{"formula": "free-standing (011) slab of monoclinic (P21/c) ZrO2 with 5 cation layers", "case": "zero adsorbate coverage", "xc": "r2SCAN+rVV10", "remark": "not checked against measurements", "mean nearest-neighbor cation–anion distance in cation layer 1 from the face with higher E_vac [Å]": 2.063, "mean nearest-neighbor cation–anion distance in cation layer 2 from the face with higher E_vac [Å]": 2.124, "mean nearest-neighbor cation–anion distance in cation layer 3 from the face with higher E_vac [Å]": 2.142, "mean nearest-neighbor cation–anion distance in cation layer 4 from the face with higher E_vac [Å]": 2.138, "mean nearest-neighbor cation–anion distance in cation layer 5 from the face with higher E_vac [Å]": 2.079}
{"formula": "amorphous HfO2 with 6.7 OH/nm²", "case": "reaction O-H* + HfCp2Cl2 → O-Hf(C5H5)2Cl* + HCl (HfCp2Cl2 = dichlorobis(cyclopentadienyl)hafnium), 1.19 nm² supercell, gas pressure 10 Pa", "xc": "transition-state theory on rev-vdW-DF2//r2SCAN+rVV10", "remark": "this method missed its lab check on sticking probabilities; one patch of a glass that a learned potential made", "Arrhenius activation energy referenced to the adsorbed state at 250 °C [eV]": 0.74, "log k (base 10, k in s⁻¹) for the surface reaction from the adsorbed state at 250 °C": 6.3, "log10(k_−1/s⁻¹) for the reverse step at 250 °C": 11.1, "log10 γ (γ = reaction probability per collision) at 250 °C": -1.3}
{"formula": "W", "sg": "Im-3m, cubic", "case": "random distribution of interstitial boron, 6.0 for every 100 atomic sites of the perfect crystal", "xc": "r2SCAN on PBEsol geometries", "electronic density of states at the Fermi energy, N(E_F) [states/(eV atom)]": 0.46}
{"formula": "aqueous cleavage of the Hf-O bond of Hf(OH)3-OZr(OH)3 (a cluster model of doped or mixed HfO2) by H2O2 (keeping its O-O bond)", "case": "3 additional explicit water molecules, 1 M etchant, pathway in which the metal first binds the incoming group", "xc": "r2SCAN-D4/SMD//B3LYP-D4", "remark": "this method missed its lab check; the change with temperature is unreliable; the metal has fewer neighbors than in many solids, so may react far more easily than its film; the metal may hold too few waters; ωB97M-V's barriers on metals are below measured ones; forms with a further bridge, which can be much lower, were left out", "log10 of the per-bond transition state theory rate in s⁻¹ at 80 °C in 1 M etchant": 4.9}
{"formula": "ε-TiH2", "case": "r2SCAN-optimized geometry", "xc": "LAK + Boltzmann transport with a constant mean free path", "remark": "the same calculation in r2SCAN missed its lab check", "normal Hall coefficient at 295 K (low field along a, negative for n-type conduction) [×10⁻¹⁰ m³/C]": -1.09, "295 K low-field ordinary Hall coefficient (B along c, electrons negative, holes positive) [×10⁻¹⁰ m³/C]": -6.27, "295 K ordinary Hall coeff. (low field, avg. over directions, − for electrons, + for holes) [×10⁻¹⁰ m³/C]": -2.81}
{"formula": "Si", "case": "Ge_Si-N_i, charge 0, spin 1/2, about Cs symmetry, nucleus: Si with 1 N at 1.77 Å and 4 Si at 2.33 to 2.66 Å, 2.66 Å from the atom with the most spin", "xc": "r2SCAN on HSE06 geometries", "remark": "rough, as it's sensitive to the k-mesh; the isotropic part lacks core polarization", "isotropic HFCC of ²⁹Si [MHz]": -16.8, "²⁹Si dipolar hyperfine coupling T (A∥ = a_iso + 2T) [MHz]": -2.20}
{"formula": "methylated amorphous SiO2 with 2.8 Si-CH3/nm² and 1.4 OH/nm² (model of SiOCH)", "case": "reaction O-H* + AlHMe2 → O-AlMe2* + H2 (AlHMe2 = hydridodimethylaluminium), 1.45 nm² supercell", "xc": "r2SCAN+rVV10", "remark": "one patch of a glass that a learned potential made; the slab may have a lower form", "H-H separation at the saddle point (bond formed in the reaction) [Å]": 1.19, "d_TS(Al–O) of the bond formed in the reaction [Å]": 1.93, "O–H separation at the saddle point for the bond that breaks [Å]": 1.13, "Al–H separation at the saddle point for the bond that breaks [Å]": 1.73, "minimum possible magnitude of the transition state's imaginary frequency [1/cm]": 862, "ZPE contribution to the energy of the transition state measured from the separated reactants [eV]": -0.02}
{"formula": "an adlayer of Cp on N-terminated ε-TaN(10-11)", "case": "1.96 nm² cell", "xc": "rev-vdW-DF2", "remark": "not checked against measurements", "average formation energy per adsorbate at a coverage of 3.6 nm⁻², relative to gas-phase CH4 and H2 [eV]": 4.03}
{"formula": "one F atom replacing one O atom in amorphous Ga-Zn oxide (Ga:Zn atomic ratio 1:2)", "case": "fourfold O site in the pristine host with Ga at 1.85 Å and Zn at 1.97, 2.02 and 2.12 Å, E_F = E_C, ½F2 and ½O2 as references", "xc": "HSE06 (relaxed in HSE06)", "remark": "a learned potential made the glass; not checked against measurements; one site in one model", "formation energy in charge state +1 [eV]": -0.63, "formation energy in charge state -1 [eV]": -0.29}
{"formula": "SnO2 (P42/mnm) with a substitutional tantalum concentration of 1.1×10²¹ cm⁻³ (4.17% of the tin positions)", "case": "neutral dopants in a periodic supercell, undoped r2SCAN lattice parameters, without SOC", "xc": "LAK on r2SCAN geometries", "remark": "not checked against measurements; the Fermi level is uncertain", "Fermi energy E_F above the conduction-band minimum (CBM) [eV]": 1.201}
{"formula": "intermediate in the aqueous oxidation of the Si-Si bond of SiH2-SiH2 in the ring SiH2(SiH2)5 (a cluster model of amorphous silicon) by HO2⁻", "case": "3 further explicit waters, etchant at 1 mol/L, multistep oxidation; at this point: adduct", "xc": "ωB97M-V/SMD//B3LYP-D4", "Si–Si(leaving group) Wiberg bond index": 0.91, "IAO partial charge of the central Si [e]": 0.54, "leaving-silicon IAO charge [e]": 0.14, "new-bond Si–O Wiberg index": 0.39}
{"formula": "transition state of the gas-phase oxidative addition IrCp(CO) + CH3OH → IrH(CH3O)Cp(CO)", "case": "singlet pathway", "xc": "ωB97X-D3(BJ)", "d(O–H) of the breaking bond [Å]": 1.32, "breaking-bond O-H MBO": 0.37, "length of the developing iridium–oxygen bond [Å]": 2.11, "Mayer bond order between the bond-forming Ir and O atoms": 0.45, "length of the developing iridium–hydrogen bond [Å]": 1.66, "Mayer bond order between the bond-forming Ir and H atoms": 0.58}
{"formula": "Al3Ti", "sg": "I4/mmm, tetragonal", "case": "Mg_Al, 2b sublattice of Al, Strukturbericht D0_22", "xc": "r2SCAN + defect scattering theory", "remark": "not checked against measurements", "average residual resistivity per at.% over crystal directions, dilute limit [μΩ cm per at.%]": 2.59, "a-axis residual resistivity per atomic percent in the dilute limit [μΩ cm per at.%]": 2.21, "c-axis residual resistivity per atomic percent in the dilute limit [μΩ cm per at.%]": 3.35}
{"formula": "amorphous Al2O3 with 7.2 OH per nm²", "case": "reaction O-H* + Mo(NMe2)4 → O-Mo(NMe2)3* + HNMe2 (Mo(NMe2)4 = tetrakis(dimethylamido)molybdenum) at a full inhibitor layer of (dimethylamino)trimethylsilane (bound by SiMe3(NMe2) + H* → SiC3H9* + C2H7N; 2.7 per nm²), 1.11 nm² cell, gas at 10 Pa", "xc": "transition-state theory on r2SCAN+rVV10", "remark": "not checked against measurements; one patch of a glass that a learned potential made; the slab has a lower form; with estimated vibrations", "log₁₀ of the Arrhenius prefactor for the surface reaction starting from the adsorbed state, in s⁻¹, at 250 °C": 9.4, "log k (base 10, k in s⁻¹) for the surface reaction from the adsorbed state at 250 °C": -12.0}
{"formula": "Zr2SnC MAX phase", "case": "r2SCAN-optimized geometry", "xc": "PBEsol + Boltzmann transport with a constant mean free path", "remark": "the same calculation in r2SCAN missed its lab check; a component's sign depends on the scattering that is assumed", "normal Hall coefficient at 295 K (low field along a, negative for n-type conduction) [×10⁻¹⁰ m³/C]": -1.96, "295 K low-field ordinary Hall coefficient (B along c, electrons negative, holes positive) [×10⁻¹⁰ m³/C]": -1.67, "295 K ordinary Hall coeff. (low field, avg. over directions, − for electrons, + for holes) [×10⁻¹⁰ m³/C]": -1.86}
{"formula": "reaction TiCpCl* → Ti(Cp)* + Cl* on Al-terminated γ-TiAl(110)", "xc": "optB88-vdW//rev-vdW-DF2", "remark": "the same calculation in rev-vdW-DF2 missed its lab check", "activation energy from the adsorbed reactant [eV]": 0.45}